The metal with the most spin at an O vacancy holding one H (charge 0; with one electron trapped on metals) in amorphous ternary oxide containing gallium and zinc in a mole ratio of 2 to 1 was studied in LAK on r2SCAN geometries (remark: not checked against measurements; a learned potential made the glass; the isotropic part lacks core polarization; such forms are almost never the stable ones; some sites may ionize in a larger cell; some sites aren't minima in HSE06), where its mean isotropic ⁶⁹Ga HFC over 25 sites where that is Ga equals 2650 MHz, its minimum isotropic hyperfine coupling constant of ⁶⁹Ga over 25 sites where that is Ga equals 1044 MHz, its highest isotropic ⁶⁹Ga hyperfine coupling constant among 25 sites where that is Ga equals 4285 MHz and its variation (1σ) of the isotropic hyperfine coupling constant of the ⁶⁹Ga nucleus over 25 sites where that metal is Ga equals 961 MHz.

Within DFT-r2SCAN, a Ga atom (neighbours O at 1.82, 1.84, 1.87 and 1.87 Å; nearest metal Ga at 3.09 Å; 4.13 Å from the defect) at an O vacancy holding one H (charge 0; as H on metal; the missing O was bonded to 3 Ga; nearest metals Ga at 1.7 Å, Ga at 2.5 Å, Ga at 2.7 Å, Ga at 3.2 Å and Ga at 3.7 Å) in Ga2O3 in the amorphous phase (remark: not checked against measurements; a learned potential made the glass; this method's Ga and In couplings were 30 to 70% too small in two measured radicals; the isotropic part lacks core polarization; this form is never the stable one in HSE06) is found to have an isotropic ⁶⁹Ga hyperfine interaction A_iso of 77.7 MHz, a smallest-magnitude ⁶⁹Ga A-tensor principal value of 75.1 MHz, a ⁶⁹Ga hyperfine tensor eigenvalue of second-largest magnitude of 75.6 MHz and a largest-magnitude principal value of the ⁶⁹Ga hyperfine tensor of 82.6 MHz.

Within HSE06 on r2SCAN geometries, a Ga atom (neighbours O at 1.87, 1.89 and 1.92 Å; H at 1.81 Å; nearest metal Ga at 2.62 Å; 1.58 Å from the defect) at an O vacancy holding one H (charge 0; as H on metal; the missing O was bonded to 2 Ga and 1 Zn; nearest metals Ga at 1.6 Å, Ga at 1.9 Å, Zn at 2.3 Å, Ga at 3.0 Å and Ga at 3.3 Å) in amorphous Ga-Zn oxide (Ga:Zn = 5:1) (remark: not checked against measurements; a learned potential made the glass; this method's Ga and In couplings were 30 to 70% too small in two measured radicals; the isotropic part lacks core polarization; this form is never the stable one in HSE06) is found to have an isotropic ⁶⁹Ga hyperfine interaction A_iso of 576 MHz, a smallest-magnitude ⁶⁹Ga A-tensor principal value of 533 MHz, a ⁶⁹Ga hyperfine tensor eigenvalue of second-largest magnitude of 542 MHz and a largest-magnitude principal value of the ⁶⁹Ga hyperfine tensor of 654 MHz.